Computed values

Compound, Space group, System, Theory, Remark, Result
eta2-AlCu, C2/m, "(100) surface, 6.0 Å film", GGA-PBE, -, mean distance to the nearest neighbour 2.434 Å; distance between the film's outermost nuclei 4.705 Å; shortest distance between two atoms 2.396 Å
Si4TiZr(010) surface, Pmmn, 5.4 Å film, r²SCAN, doubtful: it includes the strain energy of another functional's geometry, surface energy 1.71 J/m2
Ta2AsP, Imm2, "(010) surface, 6.8 Å film", GGA-PBE, -, work function 4.75 eV
GeSi2(100) surface, C2/m, "5.9 Å film, hydrogen-capped", HSE06@PBE, -, electron affinity 3.07 eV
wurtzite-stannite CdCu2Se4Si, -, -, GGA-PBE, -, theoretical band gap 0.46 eV
Sr2ZrTiO6, I4/m, "N substituting for O (4-fold site), 16.7% N", TPSS, -, net spin moment of the cell 1 μB; largest spin moment on one atom 0.582 μB
FeMnNi2, I-4m2, -, PET-OMat-S (machine-learned potential), not the ground state, lowest optical phonon at the zone centre (negative if imaginary) 205.3 cm⁻¹
GeSe2Sn, Pmc21, "ultrathin sheet, 3 layers", rev-vdW-DF2, -, mean distance to the nearest neighbour 2.640 Å; height between the outermost atoms 14.10 Å; mean spacing of the layers 5.625 Å